First-principles data

Q: What does ωB97X-D3(BJ) give for the prereaction complex for the ligand exchange RhCl₃(g) + SiH₂I₂(g) → RhCl₂I(g) + SiH₂ClI(g) (multiplicity = 1)?
A: The Rh–I bond length (additional bond between the reactants) is 2.71 angstrom, the Mayer bond index of the additional Rh–I bond joining the two reactants is 0.49 and the Hirshfeld charge of the first reactant fragment is -0.43 e.